{"formula": "hexagonal YbTlS2", "sg": "P63/mmc", "xc": "r2SCAN meta-GGA", "θD from elastic constants [K]": 225.2}
{"formula": "monoclinic CaAg2Cl4", "sg": "C2/m", "case": "on the lattice of Ag2CaBr4", "xc": "DFT (PBEsol)", "θD from elastic constants [K]": 139.9}
{"formula": "monoclinic AuTa2", "sg": "C2/m", "xc": "DFT (PBEsol)", "θD from elastic constants [K]": 248.1}
{"formula": "rhombohedral CsLi2AsI6", "sg": "R-3", "xc": "DFT (PBEsol)", "θD from elastic constants [K]": 116.6}
{"formula": "RhAg7", "sg": "Fm-3m", "xc": "r2SCAN meta-GGA", "θD from elastic constants [K]": 229.3}
{"formula": "tetragonal Cs2N3I", "sg": "P4/mbm", "case": "on the lattice of Cs2N3Br", "xc": "DFT (PBEsol)", "θD from elastic constants [K]": 173.5}
{"formula": "orthorhombic Al4AuCo2", "sg": "Imm2", "xc": "DFT (PBEsol)", "θD from elastic constants [K]": 356.6}
{"formula": "trigonal Ag3FrS2", "sg": "P-3m1", "xc": "vdW-DF2", "remark": "doubtful: it relaxed to a cell whose proportions differ from the given one's by over 8%", "θD from elastic constants [K]": 106.4}
{"formula": "trigonal Bi2AuPd", "sg": "P-3m1", "case": "at 2 GPa", "xc": "r2SCAN meta-GGA", "θD from elastic constants [K]": 158.9}
{"formula": "Nb5Pb", "sg": "Cmmm", "xc": "DFT (PBEsol)", "θD from elastic constants [K]": 293.5}
{"formula": "monoclinic LuSr2AsO6", "sg": "C2/m", "xc": "DFT (PBEsol)", "θD from elastic constants [K]": 406.9}
{"formula": "tetragonal IrV", "xc": "r2SCAN meta-GGA", "θD from elastic constants [K]": 408.2}